Calculated properties

When the gas-phase reaction Fe(CO)4(PH3) → Fe(CO)3(PH3) + CO is calculated with PBE0-D3(BJ) (remark: this method missed its lab check; a ground state's spin is unsure), the bond dissociation enthalpy at 298 K is 154.9 kJ/mol and the reaction entropy at 298 K and 1 bar is 194 J/(mol K).

When a short-circuited metal-ferroelectric-metal capacitor of P4mm BaTiO$_{3}$(001) with RuO$_{2}$-terminated SrRuO$_{3}$(001) as the metal (17 cation planes thick, ending in BaO, cubic perovskite SrRuO3 strained to fit the film, abrupt single-domain model, planes counted from the interface that the polarization points away from) is calculated with r2SCAN+rVV10 (remark: not checked against measurements), the mean cation Bader charge in cation plane 7 is 1.56 e, the mean cation Bader charge in cation plane 8 is 2.30 e, the mean cation Bader charge in cation plane 9 is 1.56 e, the mean cation Bader charge in cation plane 10 is 2.30 e, the mean cation Bader charge in cation plane 11 is 1.56 e and the mean cation Bader charge in cation plane 12 is 2.30 e.

When polar orthorhombic (Pca21) ZrO$_{2}$ with Sc on 6.25% of the cation sites and compensating vacancies on 1.56% of the O sites (on a (111) polar-phase template at -3% epitaxial strain, in its own energetically favored orientation, one Zr$_{30}$Sc$_{2}$O$_{63}$ quasirandom configuration) is calculated with r2SCAN+rVV10, the mean Bader charge of Sc is 2.11 e, the mean Bader charge of Zr is 2.68 e and the mean Bader charge of O is -1.34 e.

When a free-standing 1.25 nm diameter [100] nanowire of Pt [Fm-3m] (32 atoms per repeat, 300 K, current along the wire) is calculated with RPBE on rescaled PBEsol geometries (remark: not checked against measurements), the ballistic conductance is 20.7 G₀, the ballistic conductance per cross-sectional area is 1.26 ×10¹⁵ S/m², the ratio to the bulk's ballistic conductance per area is 0.612 and the ratio to the bulk's conductivity (at the same constant relaxation time) is 0.292.

When Ir(111)/Ru(0001) (coherent interface, interfacial solute: B) (solute coverage 1 atom per 0.77 nm², 1:1 coincidence cell, 0° rotation, Ru strained 0.5% and 0.5%) is calculated with RPBE (remark: the same calculation in r2SCAN missed its lab check; an idealized interface, with no sites tried inside the Ru; the conductor would break within itself first), the Rice-Wang change in the work of separation per solute atom (negative if embrittling) (solute on the Ru fracture surface) is -0.63 eV.

When Mg on Hf's site in monoclinic HfO2 [P21/c] (net spin 0 μB at charge 0 and 1 μB at charge -1) is calculated with HSE (remark: one charge is never the lowest (negative U)), the mass-weighted displacement ΔQ between the charge states (0/-1) is 5.76 amu^½ Å and the largest displacement of an atom between the charge states (0/-1) is 0.84 Å.

We ran PBEsol on HSE06 geometries on interstitial O next to interstitial O in HfZrO4 [Pc] (polar orthorhombic phase, Hf and Zr in alternate (001) planes, charge -1, spin 1/2, about C1 symmetry, nucleus: O with 1 O at 2.01 Å, 2 Zr at 2.06 to 2.10 Å and 1 Hf at 2.31 Å, part of the defect, 2.01 Å from the atom with the most spin) (remark: this charge is never the stable one) and found that its isotropic ¹⁷O hyperfine coupling a is -62.3 MHz, its axial ¹⁷O hyperfine coupling b (A∥ = a + 2b) is -56.5 MHz, its quadrupole coupling eQVzz/h of ¹⁷O is -5.57 MHz and its net spin on the atom (in its Voronoi cell) is 0.357 electrons.

We ran r²SCAN on $\mathrm{Li_{i}}$ migration in baddeleyite (zirconium dioxide) (path: the lowest for long-range travel within one plane, charge +1) (remark: a rival form or path lies close; it may have changed its form; not checked against measurements) and found that its migration barrier at -2% biaxial strain in the (001) plane is 1.213 eV.

When gaseous MoO(OH)⁻ (triplet, anion of: hydroxooxomolybdenum) is calculated with ωB97X-D3(BJ), the zero-point energy is 0.401 eV.

When the gas-phase reaction CoCp(CO)(SMe2) → CoCp(CO) + Me2S is calculated with PBE0-D3(BJ) (remark: a ground state's spin is unsure), the Co-S distance to the leaving ligand in the reactant is 2.140 Å, the total Wiberg-Mayer bond order to the leaving ligand is 0.52, the relaxed force constant of the bond that breaks is 166 N/m, the Bader charge on the leaving ligand in the reactant is 0.12 e and the electronic dissociation energy to unrelaxed fragments is 97 kJ/mol.

We ran scalar-relativistic ωB97M-V on a pair of neutral Se and Br atoms in vacuum (energies in the center-of-mass system, collision at zero impact parameter, lowest state found) (remark: not checked against measurements) and found that its distance of closest approach (at 1000 eV) is 0.613 Å and its distance of closest approach (at 3000 eV) is 0.4272 Å.

When interstitial H next to interstitial O in InGaZnO4 [P2/m] (with its cations ordered, net spin 0 μB at charge +1 and 1 μB at charge 0, in a metastable form at charge +1) is calculated with HSE (remark: a lower electronic state was found; one charge is never the lowest (negative U); one vibration describes it poorly; such values missed their lab check), the Huang Rhys factor (charge +1, from the geometry of charge 0) is 67, the effective phonon energy (charge +1, along the +1/0 configuration coordinate) is 45 meV and the effective phonon energy (charge 0, along the +1/0 configuration coordinate) is 29 meV.

We ran B2GP-PLYP-D3(BJ)//ωB97X-D3(BJ) on the gas-phase dissociative ionization e⁻ + RhCp(NH3) → Rh(NH3) + Cp⁺ + 2 e⁻ (remark: not checked against measurements) and found that its thermochemical threshold energy at 0 K is 11.63 eV.

When the reaction Rh(acac)(cod)* → Rh(CH3C(O)CHC(CH2)O)(cod)* + H* on Rh(211) (acac: acetylacetonate, cod: 1,5-cyclooctadiene) is calculated with harmonic transition-state theory on RPBE//rev-vdW-DF2, the log10 of the forward rate constant in s⁻¹ (200 °C) is 8.5, the log10 of the forward rate constant in s⁻¹ (300 °C) is 9.2, the log10 of the forward rate constant in s⁻¹ (400 °C) is 9.7, the log10 of the backward rate constant in s⁻¹ (300 °C, per site at unit coverages) is 2.8 and the log10 of the reaction probability per collision from the gas (300 °C) is -11.1.

We ran HSE on monoclinic (P21/c) ZrO$_{2}$ with Y on 3.12% and Ga on 3.12% of cation sites and compensating vacancies on 1.56% of O sites (cell and ions relaxed to zero stress, single Zr$_{30}$YGaO$_{63}$ SQS cell) (remark: not checked against measurements) and found that its mean optical permittivity is 4.44.

We ran ωB97M-V//ωB97X-D3(BJ) on gaseous AlCl2(NCO) (name: dichloro(isocyanato)aluminium) and found that its Al 3s share of the extra electron's orbital in the relaxed anion is 37 %, its Al 3p share of the extra electron's orbital in the relaxed anion is 32 %, its Cl 3p share of the extra electron's orbital in the relaxed anion is 16 %, its share of the extra electron's orbital in the relaxed anion that lies outside the free atoms' occupied shells is 9 % and its root-mean-square radius of the extra electron's orbital in the relaxed anion is 2.0 Å.

When the gas-phase reaction GaMe2Et → GaMeEt + Me is calculated with a collision-limit estimate on r2SCAN-D4//PBE0-D3(BJ) (remark: not checked against measurements), the log10 of an upper bound on the high-pressure rate constant in s⁻¹ (200 °C) is -14.2, the log10 of an upper bound on the high-pressure rate constant in s⁻¹ (300 °C) is -8.5 and the log10 of an upper bound on the high-pressure rate constant in s⁻¹ (400 °C) is -4.6.

We ran RPBE on rescaled r2SCAN geometries on a self-supporting film (orientation (100), thickness 1.1 nm) of molybdenum [Im$\bar{3}$m, cubic] (slab of 7 atomic layers, ordered Cl adlayer (10.1 atoms/nm²) on the top surface, 300 K, transport along [001]) (remark: not checked against measurements; the adsorbed atoms are so close that they probably repel and overlap; for the clean film: functionals differ widely on its moments) and found that its ratio to the clean film's ballistic conductance (along the same crystal direction) is 0.838.

When gaseous FNO2 (name: nitryl fluoride) is calculated with ωB97X-D3(BJ), the zero-point energy is 0.385 eV.

When N on O's site in amorphous Ga2O3 (at an O site originally bonded to Ga at 1.82 Å, Ga at 1.91 Å, Ga at 1.95 Å) is calculated with r²SCAN (remark: a learned potential made the glass; not checked against measurements, and a related check on crystals missed; a single hole may be bound too weakly; one site in one model), the transition level below conduction band (+1/0) is 1.44 eV, the transition level below conduction band (0/-1) is 0.75 eV, the transition level above valence band (+1/0) is 1.08 eV and the transition level above valence band (0/-1) is 1.77 eV.

When an O atom (bonded to 2 Ga and 1 Zn; 2.45 Å from the defect) at an O vacancy holding one H (charge -1; as H on metal; the missing O was bonded to 2 Ga and 2 Zn; nearest metals Ga at 1.1 Å, Ga at 1.7 Å, Zn at 2.5 Å, Ga at 3.2 Å and Zn at 3.4 Å) in gallium zinc oxide (amorphous, 2 Ga per 1 Zn) is calculated with LAK on r2SCAN geometries (remark: such values missed their lab check; a learned potential made the glass; metals trap two of the electrons, and in HSE06 such forms are almost never as stable as charge +1; includes a lasting rearrangement of the glass), the quadrupole coupling C_Q of ¹⁷O is 4.67 MHz.

We ran optB88-vdW//rev-vdW-DF2 on Al(CH$_{3}$CH(CH$_{2}$)CH$_{3}$)2* + TiCl$_{4}$* → Al(CH$_{3}$CH(CH$_{2}$)CH$_{3}$)2Cl* + TiCl$_{3}$* on the Al-terminated γ-TiAl(110) surface (remark: this method puts whole depositions too far uphill) and found that its reaction energy (each species adsorbed separately) is 0.31 eV.

We ran HSE06 on r2SCAN geometries on an O atom (neighbours Ga at 1.85 Å (which has 4 O), Zn at 2.05 Å (4 O), Zn at 2.07 Å (5 O), In at 2.23 Å (6 O); 2.41 Å from the defect) at interstitial H (charge 0; as H on metal; nearest metals Zn at 1.7 Å, Ga at 2.0 Å, Zn at 2.3 Å, Ga at 2.5 Å and Ga at 3.4 Å) in amorphous 1:1:2 indium-gallium-zinc oxide (remark: a learned potential made the glass; the structure isn't a minimum in HSE06; this form is never the stable one in HSE06) and found that its net s spin on the atom (in its PAW sphere) is 0.004 electrons and its net p spin on the atom (in its PAW sphere) is 0.079 electrons.

We ran HSE06 on r2SCAN+rVV10 geometries on P42/nmc tetragonal HfO$_{2}$, In on 6.25% of cation sites, compensating O vacancies on 1.56% of O sites (on a (001) polar-phase template at -2% epitaxial strain, in its own energetically favored orientation, one Hf$_{30}$In$_{2}$O$_{63}$ quasirandom configuration) (remark: not checked against measurements; the tetragonal cell is distorted, and is tetragonal only on average) and found that its calculated band gap (counting any defect levels) is 5.23 eV.